DFT results

gaseous Si(allyl)(OMe)3, name: (allyl)trimethoxysilane by ωB97X-D3(BJ) => shortest Si–C bond length (central atom to ligand) 1.861 Å, largest Si–C separation between centre and ligand 3.722 Å, shortest Si–O bond length (central atom to ligand) 1.630 Å, largest Si–O separation between centre and ligand 1.645 Å, min ∠O-Si-O 106 degrees, widest angle at silicon between two Si–O bonds 112 degrees